First-principles data

orthorhombic ordered CsAuBr1.5Cl1.5 (#42) was studied in PET-OMAD-S (machine-learned potential), where its G_Hill equals 6.53 GPa, its modulus of elasticity (Hill average) equals 17.07 GPa, its isotropic Poisson ratio (VRH) equals 0.306, its longitudinal wave velocity of the polycrystalline aggregate equals 2.082 km s⁻¹, its aggregate shear-wave velocity V_S equals 1.100 km s⁻¹ and its θ_D from the mean sound velocity equals 116.6 K.